Calculated properties

formula	system	theory	remark	energy required to break the bond at T = 0 K [eV]
removal of CO from gaseous Mo(C₆H₆)(CO) to leave Mo(C₆H₆)	-	PBE0-D3(BJ)//ωB97X-D3(BJ)	not checked against measurements	2.18
the gas-phase dissociation HfO(OH)2 → Hf(OH)2 + O	-	r2SCAN-D4//ωB97X-D3(BJ)	not checked against measurements	7.42
the gas-phase dissociation Sn(dmamp) → Sn + dmamp	dmamp: 1-dimethylamino-2-methyl-2-propoxo	ωB97M-V//ωB97X-D3(BJ)	not checked against measurements; an atom's spin-orbit lowering may be too small	3.72
removal of one chlorine atom from an isolated MoCl(CO)₄ molecule to leave Mo(CO)₄	-	B2GP-PLYP-D3(BJ)//ωB97X-D3(BJ)	not checked against measurements	2.97